First-principles data

Sn₂Cu₂Ni (space group P6̄m2, no. 187), under +2.4% shear between [11̄00] and [0001]; r2SCAN meta-GGA; wavenumber of the lowest-lying optical phonon at the Brillouin zone centre (negative if imaginary) 85.86 cm-1